{"compound": "chalcopyrite ZnSiAs2", "system": "In dopant on a Zn site (In_Zn), 1 in every 8 substituted", "method": "DFT-LDA", "remark": "doubtful: it includes the strain energy of another functional's geometry", "substitution energy [eV]": 1.0}
{"compound": "CuAl2-type Cr2B", "system": "Br dopant on a B site (Br_B), 1 in every 8 substituted", "method": "PBEsol+DMFT", "largest paramagnetic-state d-shell local moment at long times [μB]": 0.292, "largest instantaneous d-shell magnetic moment [μB]": 1.992}
{"compound": "BeAs2", "space_group": "P21/c", "system": "neutral As interstitial, 48-atom cell, As-rich", "method": "r2SCAN+rVV10", "remark": "doubtful: it includes the strain energy of another functional's geometry", "energy of formation [eV]": 2.5}
{"compound": "Ta3NbC2N2", "space_group": "Pmm2, no. 25", "method": "DFT (PBEsol)", "density of states within about 0.4 eV of the Fermi energy [states/eV per atom]": 0.497}
{"compound": "ThNF", "space_group": "R-3m", "method": "DFT (PBEsol)", "E_f [eV/atom]": -2.9}
{"compound": "Fe-Co-Ni compound Fe3Co2Ni5", "space_group": "P3m1, no. 156", "system": "Cu dopant on a Ni site (Cu_Ni) (site 5 of 5), with 5% copper", "method": "r2SCAN meta-GGA", "density of states within about 0.4 eV of the Fermi energy [states/eV per atom]": 0.922, "near-EF spin polarization [%]": -72.00, "net spin magnetic moment per cell [μB]": 60.91, "maximum local spin moment [μB]": 2.783}
{"compound": "ordered Sn0.1Ge0.9", "space_group": "I-4m2, no. 119", "system": "Bi dopant on a Sn site (Bi_Sn), 1 in every 5 substituted", "method": "r2SCAN meta-GGA", "unit-cell parameter a [Å]": 4.089, "c [Å]": 29.03, "⟨dNN⟩ (dopant site, 4-fold coordination) [Å]": 2.716, "per-atom volume change ΔV/V0 [%]": 1.116}
{"compound": "niobium tungsten aluminum carbide (NbWAlC)", "space_group": "P-3m1, no. 164", "system": "neutral C vacancy defect (Vac_C) (next to 6 W), relative to the pure elements, supercell of 32 atoms", "method": "r2SCAN meta-GGA", "energy of formation [eV]": -0.4}
{"compound": "InGa2AlAs4", "space_group": "I-4", "system": "neutral In vacancy, 40-atom cell, from the pure elements", "method": "WC", "remark": "doubtful: it includes the strain energy of another functional's geometry", "energy of formation [eV]": 3.3}
{"compound": "Sr2CuP2O8", "space_group": "C2/m, no. 12", "system": "neutral P vacancy defect (Vac_P), 26-atom supercell", "method": "r2SCAN meta-GGA", "remark": "not the ground state", "average displacement of first-nearest-neighbor atoms away from the defect site [Å]": -0.232, "greatest distance moved by any host atom [Å]": 1.224}
{"compound": "lanthanum gallium oxide (La3GaO)", "space_group": "P4/mmm, no. 123", "method": "DFT-LDA", "density of states within about 0.2 eV of the Fermi energy [states/eV per atom]": 0.974}
{"compound": "ScOCl", "system": "sheet", "method": "HSE06 hybrid DFT", "computed maximum gap around the Fermi energy [eV]": 5.998, "computed HOMO-LUMO gap [eV]": 5.998}
{"compound": "Sr2AlNbO6", "space_group": "Fm-3m", "system": "Y substituting for Nb, 1 in 4", "method": "r2SCAN+D3(BJ)-ATM", "remark": "doubtful: it includes the strain energy of another functional's geometry", "substitution energy [eV]": 4.6}
{"compound": "Ag-Al compound Ag4Al3", "space_group": "R3m, no. 160", "system": "(11-20) surface, 5.8 Å thick film", "method": "HSE06 hybrid DFT", "work function [eV]": 4.2}
{"compound": "scandium bismuth oxide (ScBiO3)", "space_group": "Pnma, no. 62", "system": "(100) surface, 11.7 Å thick film", "method": "r2SCAN meta-GGA", "γ_surf [J m-2]": 1.0}
{"compound": "Mg3CdAsSe2I", "space_group": "P1, no. 1", "method": "HLE17", "remark": "doubtful", "hole effective mass (harmonic mean over directions) [m_e]": 1.071}
{"compound": "Nb5Se4", "space_group": "I4/m", "system": "Ce substituting for Nb (12-fold site), 1 in 15", "method": "HSE06 hybrid DFT", "substitution energy [eV]": 1.1}
{"compound": "Mg-Bi compound Mg8Bi", "space_group": "I4/mmm, no. 139", "method": "DFT (PBEsol)", "stiffness matrix element C33 [GPa]": 57.77, "stiffness matrix element C44 [GPa]": 21.79, "Poisson's ratio (Hill)": 0.301, "vL (polycrystal) [km/s]": 4.442, "polycrystalline transverse sound velocity [km/s]": 2.371, "ΘD (elastic) [K]": 276.0}
{"compound": "CdGa4Sb4Se", "space_group": "Cm, no. 8", "system": "As dopant on a Se site (As_Se), 1 in every 4 substituted", "method": "HSE06 hybrid DFT", "computed maximum gap around the Fermi energy [eV]": 0.751, "computed HOMO-LUMO gap [eV]": 0.000}
{"compound": "Ca-Ag-Ga-Al compound Ca2AgGa3Al4", "space_group": "C222, no. 21", "system": "Hg dopant on a Ga site (Hg_Ga) (4-fold site), 1 in every 9 substituted", "method": "HSE03", "density of states within about 0.4 eV of the Fermi energy [states/eV per atom]": 0.260}
{"compound": "B2CS", "space_group": "I-42d", "system": "Ga substituting for B, 1 in 32", "method": "r2SCAN meta-GGA", "unit-cell parameter a [Å]": 4.180, "c [Å]": 8.253, "⟨dNN⟩ (dopant site, 2-fold coordination) [Å]": 1.892, "per-atom volume change ΔV/V0 [%]": 2.173}
{"compound": "Sr2Pt2AlGa3Si2", "space_group": "C2, no. 5", "method": "PET-OMat-S (machine-learned potential)", "E_f [eV/atom]": -0.7}
{"compound": "Pb6S2Se3Te", "space_group": "Pm, no. 6", "method": "M06-SX", "computed maximum gap around the Fermi energy [eV]": 0.785, "computed HOMO-LUMO gap [eV]": 0.785}
{"compound": "CoNiZn2", "space_group": "Fm-3m", "system": "(110) surface, 8.0 Å film", "method": "r2SCAN meta-GGA", "net magnetic moment μ [μB per atom]": 0.4}